First-principles data

Compound	Space group	Case	Method	Remark	Result
Eu1 Ge1 Pt1	P2₁3	(001) face, film thickness 12.9 Å	GGA-PBEsol	-	average nearest-neighbour interatomic distance 2.601 Å; film thickness t from the outermost nuclear positions 12.01 Å; minimum atomic pair distance r_min 2.369 Å
Ir4 Ru1	R3̄m	-	LDA	-	density of electronic states g(E) within roughly 0.2 eV on either side of the Fermi level 0.918 states/eV per atom
O7 Sc3 V1	C222₁	Sn at the vanadium position, 1 of 4 replaced	r²SCAN	-	a 7.134 Å; cell length b 9.813 Å; unit-cell edge length c 6.963 Å; average bond length at the dopant site (6 nearest neighbors) 2.021 Å; relative variation of the volume per atom 1.458 %
Cu1 Nb1 Se2	P6₃mc	neutral H interstitial, vs. pure elements, 32 atoms/cell	MACE-MPA-0 (machine-learned potential)	-	formation enthalpy -0.30 eV
HfNb6Mo2	C2/m	(001) surface, 9.3 Å film	GGA-PBEsol	-	workfunction 3.68 eV
Cl5 Cu1 Li4	R3m	-	HSE	-	a 3.873 Å; unit-cell edge length c 47.29 Å
BaPt2CuGa4	R-3m	-	HSE	-	calculated band gap Eg 0.00 eV
Co1 Nb1 P1	P6̄2m	(101̄0) face, film thickness 10.4 Å	GGA-PBEsol	-	workfunction 3.86 eV
Hf1 N4 Ti2	Cmcm	neutral He interstitial, 42 atoms per supercell	r²SCAN	-	density of electronic states g(E) within roughly 0.4 eV on either side of the Fermi level 0.072 states/eV per atom
P2 S6 Th1	P4₂/m	(101) face, film thickness 11.3 Å	PET-OMat-S+D3(BJ) (machine-learned potential)	-	surface formation energy 0.40 J/m2
Mn1 N4 P1 Zn2	Fmm2	Si at the P position, 1 of 4 replaced	HSE	doubtful	net magnetic moment of the simulation cell (spin only) 0.000 Bohr magnetons; maximum local spin moment 3.792 Bohr magnetons
As3 Ba1 Ge7 P9	P1	-	r²SCAN	doubtful	hole effective mass mh* harmonically averaged over directions 0.466 m0